Calculated properties

Co2ReTe4 (#12) / r2SCAN+rVV10 / D_calc 8.39 g/cm³ / decomposition energy (negative if stable) 248 meV atom⁻¹ / cohesive energy 3.92 eV atom⁻¹ / total density of states (TDOS) at EF 0.43 per eV per atom